Simulation summary

When Fe5Ga2Al [I4/mmm] is calculated with r2SCAN meta-GGA, the ρ is 7.35 g/cc, the energy relative to competing phases is 91 meV/atom, the cohesive energy is 4.15 eV atom⁻¹ and the DOS at the Fermi level is 0.56 per eV per atom.

We ran r²SCAN+rVV10 on Sc$_{4}$TiN$_{4}$ [I4/m, no. 87] and found that its ρ is 4.28 g/cc, its energy relative to competing phases is 69 meV/atom, its cohesive energy is 6.50 eV atom⁻¹ and its DOS at the Fermi level is 0.34 per eV per atom.

We ran r2SCAN meta-GGA on Er$_{4}$Ni$_{3}$Ge [Pmm2, no. 25] and found that its ρ is 9.55 g/cc, its energy relative to competing phases is 38 meV/atom and its DOS at the Fermi level is 0.66 per eV per atom.

We ran r2SCAN meta-GGA on Nb14Al28C35F [R3] (no spin) and found that its ρ is 4.73 g/cc, its cohesive energy is 6.21 eV atom⁻¹ and its DOS at the Fermi level is 0.144 per eV per atom.

When zinc-blende ZnTe is calculated with r²SCAN+rVV10, the ρ is 5.67 g/cc, the energy relative to competing phases is -365 meV/atom and the cohesive energy is 2.61 eV atom⁻¹. Experimentally, ZnTe (F-43m) has a density of 5.636 g/cm³ (zincblende) and a cohesive energy of 2.25 eV per atom (298 K).

When SrO$_{2}$ [I4/mmm, no. 139] is calculated with r2SCAN meta-GGA, the ρ is 4.76 g/cc, the energy relative to competing phases is 9 meV/atom and the cohesive energy is 4.58 eV atom⁻¹. When SrO2 (I4/mmm) is measured, the density is 4.78 g/cm³.

When CaRhCu [Pnma, no. 62] is calculated with r²SCAN+rVV10, the ρ is 6.40 g/cc, the energy relative to competing phases is 195 meV/atom, the cohesive energy is 4.19 eV atom⁻¹ and the DOS at the Fermi level is 0.58 per eV per atom.

We ran HSE06 hybrid DFT on Mg$_{7}$FeV$_{8}$O$_{16}$ [P-1, no. 2] and found that its ρ is 4.79 g/cc and its energy relative to competing phases is 36 meV/atom.

We ran r2SCAN meta-GGA on Pd$_{4}$Au [I4/m, no. 87] and found that its ρ is 13.39 g/cc, its energy relative to competing phases is 4 meV/atom, its cohesive energy is 4.01 eV atom⁻¹ and its DOS at the Fermi level is 1.21 per eV per atom.

When La$_{2}$IrCu$_{3}$ [Fmmm, no. 69] is calculated with r2SCAN meta-GGA, the ρ is 8.77 g/cc, the energy relative to competing phases is 35 meV/atom, the cohesive energy is 4.79 eV atom⁻¹ and the DOS at the Fermi level is 0.57 per eV per atom.

We ran r²SCAN+rVV10 on Cs2PbNb6Cl18 [R-3] and found that its ρ is 4.11 g/cc, its energy relative to competing phases is -23 meV/atom and its cohesive energy is 4.30 eV atom⁻¹.

We ran r2SCAN meta-GGA on BiAl72O72N23 [P3m1] and found that its ρ is 3.89 g/cc, its energy relative to competing phases is 118 meV/atom and its cohesive energy is 6.12 eV atom⁻¹.

We ran r2SCAN meta-GGA on LaCuIn$_{5}$ [P4/mmm, no. 123] and found that its ρ is 7.52 g/cc, its energy relative to competing phases is 25 meV/atom, its cohesive energy is 3.18 eV atom⁻¹ and its DOS at the Fermi level is 0.43 per eV per atom.

When CeCu3Mn4O12 [Im-3] is calculated with r2SCAN meta-GGA, the ρ is 6.37 g/cc, the energy relative to competing phases is -3 meV/atom, the cohesive energy is 5.07 eV atom⁻¹ and the DOS at the Fermi level is 0.45 per eV per atom.

When TiAg$_{15}$ [Pmmm, no. 47] is calculated with r2SCAN meta-GGA, the ρ is 10.01 g/cc, the cohesive energy is 2.96 eV atom⁻¹ and the DOS at the Fermi level is 0.339 per eV per atom.

When Nb$_{3}$Ge$_{2}$ [P4/mbm, no. 127] is calculated with DFT (PBEsol), the ρ is 8.59 g/cc, the energy relative to competing phases is 43 meV/atom and the DOS at the Fermi level is 0.68 per eV per atom.

When HgCd$_{2}$O$_{3}$ [C2/m, no. 12] is calculated with r2SCAN meta-GGA, the ρ is 8.89 g/cc, the energy relative to competing phases is 6 meV/atom and the cohesive energy is 2.84 eV atom⁻¹.

When Ag$_{2}$S [Cmcm, no. 63] is calculated with r2SCAN meta-GGA, the ρ is 6.73 g/cc, the energy relative to competing phases is -46 meV/atom and the cohesive energy is 3.02 eV atom⁻¹. When Ag2S (P21/c) is measured, the cohesive energy is 3.03 eV per atom (heats of formation). When Ag2S (acanthite, P21/c) is measured, the density is 7.22 g/cm³ (from specific gravity).

When alpha-Sc is calculated with r2SCAN meta-GGA, the ρ is 2.99 g/cc, the cohesive energy is 4.03 eV atom⁻¹ and the DOS at the Fermi level is 0.84 per eV per atom. Measurements on it find a density of 2.989 g/cm³ (hexagonal close packed, 298 K) and a cohesive energy of 3.93 eV per atom.

We ran r2SCAN meta-GGA on MnGa7(BF4)8 [P1] and found that its ρ is 2.96 g/cc, its energy relative to competing phases is 61 meV/atom and its cohesive energy is 4.72 eV atom⁻¹.

When K$_{2}$Nb$_{3}$F$_{9}$ [C2/m, no. 12] is calculated with r²SCAN+rVV10, the ρ is 4.06 g/cc, the energy relative to competing phases is 1 meV/atom and the cohesive energy is 5.17 eV atom⁻¹.

When Nd$_{4}$As$_{3}$S [I4/mmm, no. 139] is calculated with r²SCAN+rVV10, the ρ is 6.59 g/cc, the energy relative to competing phases is 0 meV/atom and the DOS at the Fermi level is 0.22 per eV per atom.

When Fe$_{2}$Zn$_{5}$ [C2/m, no. 12] is calculated with r2SCAN meta-GGA, the ρ is 7.79 g/cc, the energy relative to competing phases is 20 meV/atom, the cohesive energy is 2.39 eV atom⁻¹ and the DOS at the Fermi level is 0.28 per eV per atom.

We ran r2SCAN meta-GGA on C15 ZrV$_{2}$ [Fd-3m, no. 227] (no spin) and found that its ρ is 6.51 g/cc, its cohesive energy is 4.93 eV atom⁻¹ and its DOS at the Fermi level is 1.983 per eV per atom. Measurements on ZrV2 (Fd-3m) find a density of 6.4 g/cm³.

When Cu16Mg7VO32 [Cm] is calculated with r²SCAN+U, the ρ is 4.65 g/cc, the energy relative to competing phases is 133 meV/atom and the DOS at the Fermi level is 0.11 per eV per atom.

When CaAs$_{2}$P [P-1, no. 2] is calculated with r2SCAN meta-GGA, the ρ is 4.09 g/cc, the energy relative to competing phases is 5 meV/atom, the cohesive energy is 3.50 eV atom⁻¹ and the DOS at the Fermi level is 0.01 per eV per atom.

We ran r²SCAN+rVV10 on BiHgO$_{2}$Cl [P2$_{1}$/m, no. 11] and found that its ρ is 8.22 g/cc, its energy relative to competing phases is 36 meV/atom and its cohesive energy is 3.08 eV atom⁻¹.

When NdNiGe [Pnma, no. 62] is calculated with r2SCAN meta-GGA, the ρ is 8.01 g/cc, the energy relative to competing phases is 40 meV/atom and the DOS at the Fermi level is 0.84 per eV per atom.

We ran r2SCAN meta-GGA on K2BeSe2 [Ibam] and found that its ρ is 3.05 g/cc, its energy relative to competing phases is -48 meV/atom and its cohesive energy is 3.36 eV atom⁻¹.

When AlWCl8 [Cmcm] is calculated with r2SCAN meta-GGA, the ρ is 2.86 g/cc, the energy relative to competing phases is 13 meV/atom and the cohesive energy is 3.53 eV atom⁻¹.

We ran r2SCAN meta-GGA on delafossite CuScO2 [R-3m] and found that its ρ is 4.57 g/cc and its energy relative to competing phases is 16 meV/atom.

We ran r²SCAN+rVV10 on RuGa31Sb8As24 [Cm] and found that its ρ is 5.47 g/cc, its energy relative to competing phases is 66 meV/atom, its cohesive energy is 3.39 eV atom⁻¹ and its DOS at the Fermi level is 0.00 per eV per atom.